Task: estimate the RPBE result for a lone iridium atom adsorbed on the (111) plane of its own fcc crystal (Ir) (in a larger cell of 150 sites, ideal cut) (remark: the same calculation in r2SCAN missed its lab check).
Answer: saddle-point energy for migration relative to the initial site 0.37 eV

Task: estimate the LAK on r2SCAN geometries result for a Ga atom (with a share of the trapped electrons; neighbours O at 1.84, 1.89 and 1.91 Å; nearest metal In at 2.70 Å; 1.37 Å from the defect) at an O vacancy holding one H (charge -1; as H on metal; the missing O was bonded to 3 Ga; nearest metals Ga at 1.4 Å, In at 2.1 Å, Zn at 2.4 Å, Ga at 3.3 Å and Ga at 3.4 Å) in amorphous mixed oxide of indium, gallium and zinc in the atomic proportions 1:3:2 (remark: such values missed their lab check; a learned potential made the glass; metals trap two of the electrons, and in HSE06 such forms are almost never as stable as charge +1).
Answer: C_Q(⁷¹Ga) 15.1 MHz and quadrupolar asymmetry parameter ηQ 0.69

Task: estimate the ωB97M-V//ωB97X-D3(BJ) result for gaseous ZrF4(NCMe) (name: (acetonitrile)tetrafluorozirconium).
Answer: change in cation energy upon geometry optimization from the neutral structure (cation rearranges) -2.33 eV

Q: What does PBEsol on r2SCAN+rVV10 geometries give for anatase TiO2 with 5 Zr for Ti in 8 formula units (one quasi-random cell, stress-free, space group P2, the ideal anatase cell's axes a ≤ b) (remark: not checked against measurements)?
A: The a-axis Born effective charge averaged over the Ti atoms is 5.95 e, the site-averaged b-axis Born effective charge of titanium is 5.95 e, the mean Born effective charge Z*cc of Ti is 5.17 e, the a-axis Born effective charge averaged over the Zr atoms is 5.82 e, the site-averaged b-axis Born effective charge of zirconium is 5.82 e and the mean Born effective charge Z*cc of Zr is 5.30 e.

Q: What does scalar-relativistic ωB97M-V give for a neutral Mn atom interacting with a neutral Pb atom in vacuum (lowest electronic state found, relative to the separate atoms) (remark: not checked against measurements)?
A: The interaction energy at a separation of 0.35 Å is 7427.2 eV, the interaction energy at a separation of 0.4 Å is 5067.8 eV, the interaction energy at a separation of 0.45 Å is 3584.4 eV, the interaction energy at a separation of 0.5 Å is 2602.3 eV, the interaction energy at a separation of 0.6 Å is 1413.3 eV and the interaction energy at a separation of 0.7 Å is 794.6 eV.

Q: What does transition-state theory on optB88-vdW//r2SCAN+rVV10 give for the reaction HfCp(OMe)3 → Hf(C5H5)(OMe)2* + OMe* (HfCp(OMe)3 = (cyclopentadienyl)trimethoxohafnium) on non-crystalline Ta2O5 with 4.7 surface OH groups per square nanometer (1.27 nm² cell, gas at 10 Pa) (remark: r2SCAN+rVV10 missed its lab check on sticking probabilities; crowded by its periodic images; includes a rearrangement of the surface; one patch of a glass that a learned potential made; the saddle may be that of another motion; the slab has a lower form; with estimated vibrations)?
A: The log10 of the surface reaction rate constant relative to the adsorbed state, k in s⁻¹, T = 250 °C is 9.7.

Task: estimate the transition-state theory on r2SCAN+rVV10 result for the etch step (*Si)3Si• + CH2F2(g) → (*Si)3SiF + CH2F(g) (the dangling bond taking F from CH2F2) on (111) surface of silicon with every outermost atom terminated by a single hydrogen atom (1.15 nm² cell) (remark: this method missed its lab check on barriers; semilocal DFT tends to lower or remove radicals' barriers).
Answer: log₁₀ of the barrier-crossing rate (s⁻¹ per free site) from the gas phase at 25 °C and 1 Torr -10.2, log₁₀ of the barrier-crossing rate (s⁻¹ per free site) from the gas phase at 250 °C and 1 Torr -4.3, log₁₀ of the barrier-crossing rate (s⁻¹ per free site) from the gas phase at 600 °C and 1 Torr -1.0, log₁₀ of the surface reaction rate constant k (s⁻¹) from the adsorbed state at 25 °C -2.7 and log₁₀ of the surface reaction rate constant k (s⁻¹) from the adsorbed state at 250 °C 3.9

Task: estimate the LAK on r2SCAN geometries result for an O atom (bonded to 1 In, 1 Ga and 1 Zn at 1.83 to 2.12 Å) in amorphous mixed oxide of indium, gallium and zinc in the atomic proportions 4:1:1 (defect-free, quenched sample 1) (remark: such values missed their lab check; a learned potential made the glass).
Answer: ¹⁷O quadrupole coupling constant (C_Q) 4.29 MHz

Q: What does r2SCAN+SOC + Boltzmann transport with a constant mean free path give for 1T'-TaTe2 (r2SCAN structure, axes b < c < a) (remark: not checked against measurements; without dispersion, so weakly bound layers or chains may lie too far apart)?
A: The orbital MR (B ⊥ I, Bλ = 100 T nm, three-axis average) is 2.8 %, the orbital MR (B ⊥ I, Bλ = 1000 T nm, three-axis average) is 68 %, the longitudinal orbital magnetoresistance Δρ/ρ at Bℓ = 100 T nm, averaged over three axes is 1.6 % and the longitudinal orbital magnetoresistance Δρ/ρ at Bℓ = 1000 T nm, averaged over three axes is 28 %.

Task: estimate the r2SCAN with half a core hole result for an O atom (neighbours Ga at 1.83 Å (which has 4 O), Zn at 1.95 Å (4 O), In at 2.21 Å (6 O), Zn at 2.26 Å (4 O); 2.95 Å from the defect) at an O vacancy (charge 0; the missing O was bonded to 1 In, 1 Ga and 1 Zn; nearest metals Ga at 1.6 Å, Zn at 1.8 Å, In at 2.0 Å, Zn at 3.4 Å and Ga at 3.5 Å) in amorphous mixed oxide of indium, gallium and zinc in the atomic proportions 1:2:1 (1 eV broadening, energy scale calibrated to ZnO's measured peak) (remark: such values missed their lab check; a learned potential made the glass).
Answer: O K-edge onset energy (σ = 0.25 Mb) 532.02 eV, absorption-weighted mean photon energy ⟨E⟩ at the O K edge from 528 to 548 eV 538.97 eV, oxygen K-edge absorption peak energy (1st of 3 peaks) 534.9 eV, E_peak (O K-edge XAS, 2nd of 3 peaks) 539.4 eV and position of the 3rd of 3 oxygen K-edge X-ray absorption peaks 545.2 eV

Task: estimate the RPBE ΔSCF on r2SCAN+rVV10 geometries result for an N atom (bonded to 2 C, and to Ru of the surface) of intact adsorbed pyridine on Ru(0001), with a quarter layer of O in hcp hollows (2×2) (coverage 0.99 per nm²) (remark: its lab check passed, but had no case like this).
Answer: N 1s core-electron binding energy (CEBE) from EF on a scale anchored to one measured line 399.16 eV

Q: What does DD-RSH-CAM give for Ru on Y's site in YAl3N4 (Cm) (an ordered alloy)?
A: The nearest-neighbour distance dNN of Ru (neighbour: N), charge +3 is 1.82 angstrom, the Δr(Ru) from the lattice site, q = +3 is 0.04 angstrom, the nearest-neighbour distance dNN of Ru (neighbour: N), charge +2 is 1.86 angstrom, the Δr(Ru) from the lattice site, q = +2 is 0.02 angstrom, the nearest-neighbour distance dNN of Ru (neighbour: N), charge +1 is 1.92 angstrom and the Δr(Ru) from the lattice site, q = +1 is 0.11 angstrom.